DFT results

LC-ωPBE-D3(BJ)/SMD//B3LYP-D4 run on the aqueous cleavage of the Si-Ge bond of SiH2(GeH3)-GeH3 (a cluster model of SiGe) by HF2⁻, 3 further explicit waters, etchant at 1 mol/L, associative path (remark: this method missed its lab check) finished: Gibbs free energy of association of the separated reactants into the reactant complex at 25 °C = 29.4 kJ mol⁻¹, Gibbs free energy change at 25 °C from the separated reactants to transition state 1 (Si-F bond-forming step) = 66.5 kJ mol⁻¹, Gibbs energy change from the separated reactants to the first intermediate (adduct) at 25 °C = 65.2 kJ mol⁻¹, ΔG(separated reactants → Int2) at 25 °C, with the bond cleaved and a new substituent on the central atom = 98.8 kJ mol⁻¹, Gibbs energy at 25 °C of the third activated complex (formation of the Si–F bond and transfer of hydrogen) taking the separated reactants as zero = 101.2 kJ mol⁻¹, Gibbs energy at 25 °C of the third reaction intermediate (bond broken, new group bonded to the center) minus that of the separated reactants = 99.1 kJ mol⁻¹
scalar-relativistic LDA run on isolated neutral In–I diatomic system, lowest electronic state found, head-on collision, by centre-of-mass energy (remark: not checked against measurements) finished: r_min at 1 eV = 2.003 Å, r_min at 3 eV = 1.927 Å, r_min at 10 eV = 1.760 Å, r_min at 30 eV = 1.531 Å, r_min at 100 eV = 1.245 Å, r_min at 300 eV = 0.996 Å
HSE06 on r²SCAN geometries run on diamond-structure Si (Fd-3m) in which Al replaces 1.85% of the atoms (N_Al = 9.2×10²⁰ cm⁻³), periodic array of neutral dopants, at the undoped r2SCAN lattice, no spin-orbit coupling (remark: not checked against measurements) finished: depth of EF below the valence-band edge for rigid undoped-host bands with the same hole count = 0.283 eV, DOS at the Fermi level in the rigid-band approximation (undoped host, same hole density) = 5.1e+21 per eV per cm³
r²SCAN+rVV10 on r²SCAN geometries run on Al (space group Fm-3m), cleavage through a sheet of Ti on Al sites in the (111) plane, 3.63 Ti per nm² or 1 per 4 primitive cells of the plane, neutral cell, cut between atomic planes 2.30 Å apart (remark: not checked against measurements) finished: rigid ΔW_sep per Ti atom (doped minus pure crystal) = 0.43 eV, peak cohesive stress in unrelaxed cleavage, approximated by the stress at r2SCAN's peak-stress opening = 15.6 GPa, relative change in maximum cleavage stress with respect to the pristine crystal, estimated at the separation where the r²SCAN traction peaks = 11.7 %
RPBE run on Rh(111) surface alloy with 25 at.% Au in the outermost layer (remark: the added element's arrangement is assumed) finished: work function φ = 5.06 eV
B3LYP-D4/C-PCM run on transition state in the aqueous cleavage of the Si-N bond of Si(OH)3-N(SiH3)2 (a cluster model of silicon nitride) by water (helped by F⁻), 3 further explicit waters, etchant at 1 mol/L, direct path with no adduct; at this point: Si-O forms, Si-N breaks and H transfer finished: Si–N distance to the leaving group = 2.175 Å, absolute value of the imaginary frequency = 182 cm-1, bond-forming Si–O distance = 1.831 Å, forming bond–leaving group bond angle = 172 °
LAK on r²SCAN geometries run on amorphous In-Ga-Zn oxide (In:Ga:Zn = 3:1:1), Ga atom (bonded to 4 O; 3.40 Å from the defect) at an O vacancy (charge 0; the missing O was bonded to 3 In and 1 Ga; nearest metals In at 2.1 Å, In at 2.1 Å, Ga at 2.2 Å, In at 2.4 Å and In at 2.6 Å) (remark: such values missed their lab check; a learned potential made the glass; it may ionize in a larger cell) finished: nuclear quadrupole coupling constant C_Q of ⁷¹Ga = 34.7 MHz
r²SCAN+rVV10 run on clean (110) facet of Mo, MoO2Br2 adsorbed, 1.12 nm² cell (remark: the adsorbed molecule has a nearly broken bond) finished: minimum distance between molybdenum atoms of the molecule and surface molybdenum atoms = 2.29 Å, nearest-neighbour distance from the molecule's O to surface Mo = 2.05 Å, nearest-neighbour distance from the molecule's Br to surface Mo = 2.72 Å, percentage elongation of the most stretched Mo-O bond of the adsorbate = 23 %, net Bader charge of the adsorbed molecule = -2.35 e
r²SCAN+rVV10 run on otherwise clean germanium(001)-2×1, strained by −1.5% in-plane, reaction H* + H* → H2(g) (recombinative desorption) at the two atoms of one dimer (Ge-H and Ge-H), 2.48 nm² cell (remark: this method missed its lab check on barriers; a higher saddle may lie on the way; other bonds change too; the surface rearranged as it relaxed) finished: energy barrier = 1.97 eV, ΔE‡_rev (adsorbed products) = 0.82 eV
r2SCAN meta-GGA run on interstitial Al solute atom in hydrogenated amorphous silicon carbonitride SiCN:H (21% H), charge +1, mean over cells' lowest sites (remark: the glass is a bond-switching model; the guest binds to a flaw of the glass in some cells) finished: net atomic charge of Al from Bader analysis = 2.45 e, net spin moment = 0 μ_B
r²SCAN + Landauer transport run on the Σ3 (11-1)/(-1-15)[1-10] asymmetric tilt grain boundary in bcc W (remark: this method missed its lab check) finished: Sharvin-corrected specific resistance = 1.21 fΩ m², electron reflection coefficient R (mean), (11-1) side incidence = 50.0 %, electron reflection coefficient R (mean), (-1-15) side incidence = 51.9 %, Landauer conductance per unit cross-sectional area = 0.4209 ×10¹⁵ S/m²
r²SCAN+rVV10 run on OH-terminated amorphous SiO2 (4.1 OH nm⁻²), reaction O-H* + RuCp2 → O-Ru(C5H5)* + CpH (RuCp2 = bis(cyclopentadienyl)ruthenium) at a full inhibitor layer of butylphosphonic acid (bound by BuPO3H2 + OH* → PC4H10O3* + H2O; 3.4 per nm²), 1.45 nm² cell (remark: not checked against measurements; a structure isn't fully relaxed; from a constrained structure, not a true saddle; one patch of a glass that a learned potential made; the slab has a lower form) finished: transition-state level, with the zero of energy at the separated reactants = 6.10 eV, activation energy Ea referenced to the adsorbed state = 6.91 eV, ETS(inhibited) − ETS(uninhibited), each at its best site = 5.52 eV